* Ga2SiO5 (Cmc2_1): r2SCAN, of the electrons alone, at long wavelengths refractive index 1.674, birefringence 0.043
* Sr2H2S3 (P-3m1): HSE06+D3 volume 23 Å³/atom
* NaSr3BiO6 (R-3c): r2SCAN volume 15 Å³/atom
* RbSbTe2 (R-3m): r2SCAN+rVV10 volume 37 Å³/atom